CCSD(T) with measured sublimation enthalpies run on reaction 3 WOF4(g) + 3 CO(g) → W(s) + 2 WF6(g) + 3 CO2(g) finished: 298 K reaction enthalpy = -0.20 eV
ωB97M(2) with measured sublimation enthalpies and rev-vdW-DF2's formation energy of the solid run on reaction MoO₂Br₂(g) + 8/3 SiH₃CH₃(g) → MoSi₂(s) + 2/3 SiBr₃CH₃(g) + 2 CO(g) + 7 H₂(g) (remark: the same calculation in ωB97M-V missed its lab check) finished: 298 K reaction enthalpy = 0.51 eV
CCSD(T) with measured sublimation enthalpies run on the reaction Ni(CH2CHCH2)Cp(g) + 3/2 CH3OH(g) → Ni(s) + 8/3 CH3CHCH2(g) + 3/2 CO(g) finished: 298 K reaction enthalpy = -0.16 eV